Simulation summary

Crystal, Space group, Case, Method, Result
MgMoN2, P63/mmc, "(11-20) surface, 4.3 Å film", r2SCAN+D3(BJ), ionization potential 3.95 eV
B2 PdIn, -, "W(In), substituted fraction x = 1/16", PBEsol, substitution energy E_sub 3.03 eV